First-principles data

When Mn2IrRh2PtAlGa (space group I212121) is calculated with DFT (LDA) (remark: doubtful: it includes the strain energy of another functional's geometry), the Mn2IrRh2PtAl2–Mn2IrRh2PtGa2 mixing energy (P-4m2 endmembers as reference) is -0.805 meV per atom.